DFT results

## CuPt-ordered GaP0.5As0.5 (R3m)
PET-OMat-S (machine-learned potential) results
lowest optical phonon frequency at Γ (imaginary shown as negative): 64.83 1/cm

## GeBi2S4 (R-3m)
LDA results
remark: doubtful: it relaxed to a cell whose proportions differ from the given one's by over 8%; without LO-TO splitting
maximum zone-center phonon frequency (no LO-TO splitting): 297 1/cm